Simulation summary

[r²SCAN] silicon(110) contacted by Rh2Ge: energy per unit interface area = -1.38 J/m^2
[r²SCAN] aluminum phosphide (001) contacted by palladium silicide: energy per unit interface area = 0.973 J/m^2
[r²SCAN] cadmium selenide (10-10) contacted by zirconium disilicide: energy per unit interface area = -0.345 J/m^2
[r²SCAN] germanium(001) contacted by vanadium disilicide: energy per unit interface area = 1.64 J/m^2
[r²SCAN] Ho on AlAs(001): energy per unit interface area = -2.11 J/m^2
[r²SCAN] CoSi2 on SiGe(001): energy per unit interface area = 1.30 J/m^2
[r²SCAN] Ru on InP(001): energy per unit interface area = 0.393 J/m^2
[r²SCAN] zinc selenide (001) contacted by gold: energy per unit interface area = 0.821 J/m^2
[r²SCAN] AlGaSb2(110) contacted by cobalt monosilicide: energy per unit interface area = 1.53 J/m^2
[r²SCAN] cadmium telluride (001) contacted by gadolinium monosilicide: energy per unit interface area = -0.136 J/m^2
[r²SCAN] InGaP2(110) contacted by nickel monosilicide: energy per unit interface area = 1.13 J/m^2
[r²SCAN] SiGe(001) contacted by lanthanum: energy per unit interface area = -2.47 J/m^2
[r²SCAN] cadmium selenide (0001) contacted by vanadium: energy per unit interface area = 0.0447 J/m^2
[r²SCAN] In2AsP(001) contacted by Y3Ge5: energy per unit interface area = -0.384 J/m^2
[r²SCAN] In2AsP(001) contacted by lanthanum: energy per unit interface area = -3.74 J/m^2
[r²SCAN] germanium(111) contacted by Ca5Ge3: energy per unit interface area = 0.254 J/m^2
[r²SCAN] Ag on In2AsP(110): energy per unit interface area = 0.746 J/m^2
[r²SCAN] Er on GaP(110): energy per unit interface area = -2.22 J/m^2
[r²SCAN] germanium(001) contacted by Gd3Si5: energy per unit interface area = -0.212 J/m^2
[r²SCAN] cadmium telluride (001) contacted by samarium: energy per unit interface area = -2.06 J/m^2
[r²SCAN] boron phosphide (001) contacted by strontium: energy per unit interface area = -1.84 J/m^2
[r²SCAN] Ga2AsSb(001) contacted by scandium arsenide: energy per unit interface area = 1.11 J/m^2
[r²SCAN] zinc sulfide (001) contacted by lanthanum: energy per unit interface area = -4.99 J/m^2
[r²SCAN] In2AsP(001) contacted by antimony: energy per unit interface area = 0.450 J/m^2